Simulation summary

We ran r2SCAN meta-GGA on orthorhombic Y$_{3}$Au$_{4}$Ga$_{4}$ (Immm, no. 71) and found that its spectral width of the hyperbolic regime is 0.00 eV and its mean imaginary part of the interband dielectric function from 800 to 2500 nm is 36.
When CsLiPu2Se4 (Cmcm) is calculated with r²SCAN+rVV10 shifted to the HSE06 gap, the theoretical energy difference ΔE (absorption onset minus band gap) is 0.00 eV, the absorption threshold for vertical transitions at α = 10 μm⁻¹ is 1.91 eV, the α at 589 nm (direct transitions only) is 6.1 per μm and the theoretical maximum power conversion efficiency of a 0.5 μm thick solar cell from direct absorption is 26.6 %.
We ran r2SCAN meta-GGA on tetragonal Sc$_{2}$WFe$_{5}$B$_{2}$ (P4/mbm, no. 127) and found that its average Bader charge of Sc is 1.51 e, its average Bader charge of W is -0.13 e, its average Bader charge of Fe is -0.20 e and its average Bader charge of B is -0.93 e.
We ran r2SCAN meta-GGA on tetragonal NaZn$_{2}$BO$_{4}$ (I-42m, no. 121) and found that its theoretical min. direct gap is 3.31 eV.